Simulation summary

We ran r2SCAN on PbLuO2Cl [P2_1/m, monoclinic] and found that its crystallographic density Dx is 7.75 g/cm^3, its decomposition energy ΔEd (compound minus competing phases) is 67 meV per atom and its E_coh is 5.38 eV per atom.
When CsHgScTe3 [Cmcm, orthorhombic] is calculated with HSEsol, the calculated band gap is 1.4 eV.
We ran r2SCAN on ZrMn6Ge6 [Immm, orthorhombic] and found that its net spin moment is 1.0 Bohr magnetons per atom.
We ran r2SCAN on KRu2Cl6 [P-31m] and found that its crystallographic density Dx is 3.25 g/cm^3, its decomposition energy ΔEd (compound minus competing phases) is 39 meV per atom and its E_coh is 3.41 eV per atom.
When YSc2Si2 [Pmc21] is calculated with r2SCAN (remark: the magnetic order is undecided), the highest magnetic moment on any atom is 0.14 μB, the magnetisation μ0M is 0.06 T, the absolute spin polarisation at the Fermi level is 8 % and the energy of the lowest non-ferromagnetic order relative to the ferromagnetic state is 4 meV per magnetic atom.
When Ti3Al [Fm-3m, cubic] is calculated with LDA, the net spin moment is 0.2 Bohr magnetons per atom.
When RbKAu5 [R-3m, rhombohedral] is calculated with r2SCAN, the volume per atom is 28 Å3/atom.
We ran PBEsol on Ni7B3 [P6_3mc, hexagonal] and found that its net spin moment is 0.0 Bohr magnetons per atom.